Computed values

rhombohedral Ni3VSeS3 (space group R3m) | DFT-r2SCAN | average QTAIM atomic volume of Ni: 13.1 Å³ | average QTAIM atomic volume of V: 9.1 Å³ | average QTAIM atomic volume of Se: 27.2 Å³ | average QTAIM atomic volume of S: 24.0 Å³
hexagonal Y2Ru3Al (space group P6_3/mmc) | DFT-r2SCAN | electric field gradient Vzz at Y: 0.67 ×10²¹ V/m² | asymmetry parameter of the electric field gradient at Y: 0.00 | electric field gradient Vzz at Ru: -6.14 ×10²¹ V/m² | asymmetry parameter of the electric field gradient at Ru: 0.80 | absolute value of the nuclear quadrupole coupling constant of ruthenium: 68.3 MHz | highest Ru NQR frequency: 18.7 MHz
orthorhombic Cs2HgBr3Cl (space group Immm) | DFT-HSE06 | calculated Eg^dir: 3.08 eV | calculated energy gap including spin-orbit interaction: 2.02 eV | calculated minimum direct band gap with spin-orbit coupling: 2.94 eV
ilmenite sodium metaantimonate | DFT-r2SCAN | absolute value of the nuclear quadrupole coupling constant of antimony: 44.3 MHz | highest Sb NQR frequency: 13.3 MHz | electric field gradient Vzz at O: 8.66 ×10²¹ V/m² | asymmetry parameter of the electric field gradient at O: 0.98 | absolute value of the nuclear quadrupole coupling constant of oxygen: 5.36 MHz | highest O NQR frequency: 1.42 MHz
triclinic C9H6N2O (space group P-1) | r2SCAN+rVV10 | mean atoms-in-molecules (AIM) charge on C: 0.34 e | mean atoms-in-molecules (AIM) charge on H: 0.11 e | mean atoms-in-molecules (AIM) charge on O: -1.14 e | mean atoms-in-molecules (AIM) charge on N: -1.29 e
Sn4Se3S2 (space group C2/m) | r2SCAN+rVV10 | imaginary part of the dielectric constant due to interband transitions at 0.5 eV: 49 | imaginary part of the dielectric constant due to interband transitions at 0.75 eV: 22 | imaginary part of the dielectric constant due to interband transitions at 1 eV: 11 | imaginary part of the dielectric constant due to interband transitions at 1.25 eV: 6.5 | imaginary part of the dielectric constant due to interband transitions at 1.5 eV: 4.4 | imaginary part of the dielectric constant due to interband transitions at 2 eV: 9.4
orthorhombic BaRh5Si3 (space group Cmcm) | DFT-r2SCAN | imaginary part of the dielectric constant due to interband transitions at 0.5 eV: 74 | imaginary part of the dielectric constant due to interband transitions at 0.75 eV: 56 | imaginary part of the dielectric constant due to interband transitions at 1 eV: 40 | imaginary part of the dielectric constant due to interband transitions at 1.25 eV: 30 | imaginary part of the dielectric constant due to interband transitions at 1.5 eV: 22 | imaginary part of the dielectric constant due to interband transitions at 2 eV: 20
MgTiI4 (space group P2/m) | r2SCAN+U+rVV10 | conduction-band mass along the layers: 4.6 m_0 | density-of-states mass of conduction electrons: 3.5 m_0 | electron effective density of states (Nc) at 300 K: 1.7e+20 cm⁻³ | splitting between the lowest CB and the next like-spin CB: 0.43 eV | effective hole mass: 3.1 m_0 | hole effective mass parallel to the layers: 2.1 m_0
Mn2SnS4 (space group Cmmm) | DFT-r2SCAN | maximum integrated spin magnetization within an atomic sphere: 4.33 μB | mean spin splitting ⟨ΔEs⟩ of the filled bands (topmost 1 eV): 0.079 eV | avg. spin splitting (CBM to CBM + 1 eV): 0.26 eV | min E(other magnetic orders) − min E(altermagnetic orders): 0.6 meV per magnetic atom
Sc2IrZn (space group P4/mmm) | DFT-r2SCAN | volume-normalized absorption cross section of a small nanosphere in water (400–700 nm): 20 μm²/μm³ | volume-normalized absorption cross section of a small nanosphere in water (700–1350 nm): 5.5 μm²/μm³
Ca2Nb2O7 (space group P-1) | DFT-r2SCAN | stiffness coefficient c45: -6.6 GPa | stiffness coefficient c46: -3.3 GPa | stiffness coefficient c56: 1.2 GPa
orthorhombic Y3MgCuAu2In2 (space group Amm2) | DFT-r2SCAN | NN Mg–Cu separation: 2.68 angstrom | NN Cu–In separation: 2.70 angstrom | NN Mg–Au separation: 2.90 angstrom | NN Y–Au separation: 3.01 angstrom